[r²SCAN] Ru2NbSn (I4/mmm, #139): absorptive part of the interband relative permittivity at 3 eV = 37, absorptive part of the interband relative permittivity at 5 eV = 13
[r²SCAN] Co2Pd9Au (P4/mmm, #123): abs(m_spin) on Co (SOC) = 2.33 μB, net spin magnetic moment including spin–orbit interaction = 6.91 μB per formula unit
[r²SCAN] Ni8SbP2 (C2/m): shortest Ni–P bond length = 2.15 Å, shortest Ni–Sb bond length = 2.48 Å
[r²SCAN] YSc5In6 (Immm, #71): Y 4d contribution to N(EF) in states per eV per Y atom = 0.73, Sc 3d contribution to N(EF) in states per eV per Sc atom = 0.85, In 5s contribution to N(EF) in states per eV per In atom = 0.020, In 5p contribution to N(EF) in states per eV per In atom = 0.20
[HSE06] C16H24Cl4CuN2 (C2): magnitude of the largest Cu magnetic moment within atomic spheres = 0.64 μB
[r²SCAN] TmCuIn (P-62m): C11 = 153 GPa, C12 = 41.5 GPa, C13 = 76.5 GPa, C33 = 103 GPa, C44 = 73.8 GPa
[r²SCAN] EuZnGeS4 (Fddd): occupied Ge 4s band center relative to the Fermi level = -11.48 eV, 4p orbital population per Ge atom (occupied states) = 2.1, 3p orbital population per S atom (occupied states) = 4.7, occupied S 3p band center relative to the Fermi level = -4.01 eV
[r²SCAN] Li2PrNpO2Se2 (P4mm) (remark: 4f levels left out): energy above the ground-state hull = 18 meV atom⁻¹, D_calc = 6.60 g/cm3, total mag. moment w/o 4f contribution = 0.00 μB per formula unit
[r²SCAN] Nb2MnGa3 (R-3m, #166): V/N = 15 A^3/atom
[r²SCAN+rVV10] Cs2GdScS4 (P-3m1, #164): net spin moment = 0.0 Bohr magnetons per atom
[r²SCAN] MnIn4SnS8 (R3m, #160): N(EF) = 0.077 per eV per atom
[r²SCAN+rVV10] Pa2Br8F (Immm): mean Bader charge on protactinium atoms = 2.48 e, mean Bader charge on bromine atoms = -0.53 e, mean Bader charge on fluorine atoms = -0.75 e
[r²SCAN] MgPtAl (Pnma, #62): absorptive part of the interband relative permittivity at 3 eV = 6.5, absorptive part of the interband relative permittivity at 5 eV = 5.4
[r²SCAN] AgGa14Al (P4/mmm, #123): calculated band gap Eg = 0.0 eV
[r²SCAN] LaUZn2Sb2O2 (P4mm, #99): 5f orbital population per U atom (occupied states) = 3.1, occupied U 5f band centre relative to the VBM = -0.47 eV, 3d orbital population per Zn atom (occupied states) = 10, occupied Zn 3d band centre relative to the VBM = -8.30 eV, 5s orbital population per Sb atom (occupied states) = 1.7, occupied Sb 5s band centre relative to the VBM = -10.09 eV
[r²SCAN] Y4Ga5Si2 (P2/m, #10): 450 nm reflectance = 51 %, 550 nm reflectance = 49 %, 633 nm reflectance = 51 %, 650 nm reflectance = 51 %